First-principles data

Q: What does WC give for Ga$_{2}$Sn$_{2}$Bi (101) (I4/mmm) (7.5 Å film) (remark: doubtful)?
A: The N(E) within ~0.2 eV of E$_{F}$ is 0.455 states/eV per atom.

Q: What does DFT-HSE06 give for Ru$_{4}$Ni (010) (Immm) (5.5 Å film)?
A: The N(E) within ~0.2 eV of E$_{F}$ is 1.104 states/eV per atom.

Q: What does BEEF-vdW give for the (010) surface of Y2Al (Pnma) (5.1 Å film)?
A: The N(E) within ~0.2 eV of E$_{F}$ is 1.779 states/eV per atom.

Task: estimate the vdW-DF2 result for the (001) surface of TiCuSb (I4/mmm) (20.1 Å film).
Answer: N(E) within ~0.2 eV of E$_{F}$ 0.852 states/eV per atom

Q: What does DFT-r2SCAN give for Y$_{5}$Pd$_{4}$In (110) (P4/mmm) (7.4 Å film) (remark: doubtful)?
A: The N(E) within ~0.2 eV of E$_{F}$ is 0.603 states/eV per atom.

Q: What does HSEsol give for the (110) surface of Ni4Si (I4/m) (15.3 Å film)?
A: The N(E) within ~0.2 eV of E$_{F}$ is 0.483 states/eV per atom.

Task: estimate the DFT (LDA) result for B2 UAs.
Answer: N(E) within ~0.2 eV of E$_{F}$ 2.976 states/eV per atom, mean carrier speed at the Fermi energy 1.361 10⁵ m/s, electron spin polarization in an energy window around E$_{F}$ 75.71 % and max. atomic spin moment m$_{s}$ 2.164 μB
Experimentally, UAs (Fm-3m) has an ordered moment of 2.25 μB (for U, low-temperature ordered state).

Task: estimate the DFT-PBEsol result for the (001) surface of NbRhPt3 (Cmcm) (5.8 Å film).
Answer: N(E) within ~0.2 eV of E$_{F}$ 0.908 states/eV per atom

Q: What does DFT (LDA) give for a (100) slab of VRh$_{8}$ (about 8 Å thick ({110} on the underlying cubic axes), with Co for the outermost Rh) (remark: doubtful)?
A: The N(E) within ~0.2 eV of E$_{F}$ is 1.615 states/eV per atom, the electron spin polarization in an energy window around E$_{F}$ is -30.70 % and the max. atomic spin moment m$_{s}$ is 1.903 μB.

Task: estimate the DFT-PBEsol result for Fe$_{8}$Zn (I4/mmm).
Answer: N(E) within ~0.2 eV of E$_{F}$ 1.010 states/eV per atom, electron spin polarization in an energy window around E$_{F}$ 5.23 %, arithmetic mean of the Voigt and Reuss shear moduli 79.80 GPa, polycrystalline Young's modulus (Hill) 206.6 GPa, elastic tensor component C$_{11}$ 237.0 GPa and elastic tensor component C$_{12}$ 158.3 GPa

Task: estimate the DFT-PBEsol result for IrB$_{3}$ (11$\bar{2}$0) (P$\bar{6}$m2) (4.4 Å film).
Answer: N(E) within ~0.2 eV of E$_{F}$ 0.433 states/eV per atom

Q: What does SG4 give for Y$_{3}$Pt$_{2}$Ni (P4/mmm)?
A: The N(E) within ~0.2 eV of E$_{F}$ is 0.571 states/eV per atom.

Q: What does HISS give for a (10$\bar{1}$0) slab of Hf$_{3}$RhCo$_{2}$Al$_{3}$ (about 12 Å thick (on the ordered crystal's own axes), with Ti for the outermost Hf)?
A: The N(E) within ~0.2 eV of E$_{F}$ is 0.394 states/eV per atom.

Task: estimate the DFT-HSE06 result for the (100) surface of TaMoO4 (Cmmm) (3.5 Å film) (remark: doubtful: the k-mesh, or the interpolation on it, may be too coarse).
Answer: N(E) within ~0.2 eV of E$_{F}$ 0.249 states/eV per atom

Q: What does DFT-PBEsol give for the (110) surface of La4CSe3 (P2/c) (10.7 Å film)?
A: The N(E) within ~0.2 eV of E$_{F}$ is 0.402 states/eV per atom.

Q: What does DFT-HSE06 give for YZnGa$_{3}$ (100) (I4mm) (6.2 Å film) (remark: doubtful)?
A: The N(E) within ~0.2 eV of E$_{F}$ is 0.475 states/eV per atom.

Task: estimate the r2SCAN+SOC result for BaZnSn$_{2}$ (001) (Cmcm) (7.1 Å film) (remark: doubtful).
Answer: N(E) within ~0.2 eV of E$_{F}$ 0.512 states/eV per atom

Q: What does vdW-DF3-opt1 give for HfCuGe$_{2}$ (100) (P4/nmm) (3.8 Å film)?
A: The N(E) within ~0.2 eV of E$_{F}$ is 0.465 states/eV per atom.

Task: estimate the DFT-HSE06 result for TiCoAl (001) (Cmcm) (4.0 Å film).
Answer: N(E) within ~0.2 eV of E$_{F}$ 0.745 states/eV per atom

Task: estimate the vdW-DF3-opt1 result for PdZn5 (Amm2).
Answer: N(E) within ~0.2 eV of E$_{F}$ 0.270 states/eV per atom

Task: estimate the r2SCAN+D3(BJ) result for ZrTiSe$_{2}$Te$_{2}$ (P2/m).
Answer: N(E) within ~0.2 eV of E$_{F}$ 0.227 states/eV per atom

Q: What does DFT-r2SCAN give for Pt$_{4}$NiCu$_{4}$ (I4/mmm)?
A: The N(E) within ~0.2 eV of E$_{F}$ is 0.757 states/eV per atom, the arithmetic mean of the Voigt and Reuss shear moduli is 60.53 GPa, the polycrystalline Young's modulus (Hill) is 165.9 GPa, the elastic tensor component C$_{11}$ is 306.8 GPa, the elastic tensor component C$_{12}$ is 152.8 GPa and the elastic tensor component C$_{13}$ is 191.0 GPa.

Task: estimate the optB88-vdW result for MoReS$_{3}$Se (Cm).
Answer: N(E) within ~0.2 eV of E$_{F}$ 0.499 states/eV per atom

Q: What does DFT-HSE06 give for the (110) surface of Ta4W5Mo (P4/mmm) (6.8 Å film)?
A: The N(E) within ~0.2 eV of E$_{F}$ is 0.739 states/eV per atom.

Q: What does DFT-r2SCAN give for Rh$_{6}$Al$_{2}$B (111) (Fm$\bar{3}$m) (13.5 Å film)?
A: The N(E) within ~0.2 eV of E$_{F}$ is 0.692 states/eV per atom.

Task: estimate the WC result for MgWRh2 (P4/mmm).
Answer: N(E) within ~0.2 eV of E$_{F}$ 0.608 states/eV per atom and mean carrier speed at the Fermi energy 5.577 10⁵ m/s

Q: What does DFT-HSE06 give for VMo$_{4}$ (C2/m)?
A: The N(E) within ~0.2 eV of E$_{F}$ is 0.410 states/eV per atom.

Task: estimate the DFT-PBEsol result for CaMgPt$_{2}$Al$_{2}$ (P$\bar{3}$m1).
Answer: N(E) within ~0.2 eV of E$_{F}$ 0.400 states/eV per atom, arithmetic mean of the Voigt and Reuss shear moduli 38.18 GPa, polycrystalline Young's modulus (Hill) 98.73 GPa, elastic tensor component C$_{11}$ 184.5 GPa, elastic tensor component C$_{12}$ 83.17 GPa and elastic tensor component C$_{13}$ 50.14 GPa

Q: What does r2SCAN+rVV10 give for the (001) surface of TiV3 (Cmcm) (10.5 Å film)?
A: The N(E) within ~0.2 eV of E$_{F}$ is 1.474 states/eV per atom.

Q: What does rev-vdW-DF2 give for the (11-20) surface of Ta4Mo3 (R3m) (11.3 Å film)?
A: The N(E) within ~0.2 eV of E$_{F}$ is 0.845 states/eV per atom.

Q: What does vdW-DF-cx give for a (100) film of Sr2Pd2Bi3 (about 11 Å thick (on the ordered crystal's own axes))?
A: The N(E) within ~0.2 eV of E$_{F}$ is 0.322 states/eV per atom.

Task: estimate the DFT-HSE06 result for a (010) slab of Y$_{7}$Pd$_{2}$S$_{2}$ (about 15 Å thick (on the ordered crystal's own axes)).
Answer: N(E) within ~0.2 eV of E$_{F}$ 0.779 states/eV per atom